Calculated properties

LDA run on Ga3Bi2SbSe6Te3 (P31m) (remark: doubtful: it includes the strain energy of another functional's geometry) finished: ΔE_mix vs. P3m1 GaSbSe₂Te and P3m1 GaBiSe₂Te = 1.732 meV per atom